Task: estimate the r2SCAN+rVV10 result for Fr2NaAs (P6_3/mmc, #194).
Answer: hole effective mass in the ab plane 1.9 m0 and mh* (∥ c) 38 m0

Q: What does r2SCAN+rVV10 give for SeAt (P-1, #2)?
A: The effective hole mass along a direction tilted 12° from the c axis is 0.060 m0, the hole effective mass along a direction 30° from [1−11] is 1.1 m0 and the effective hole mass at 12 degrees from the direction perpendicular to the a–c plane is 6.4 m0.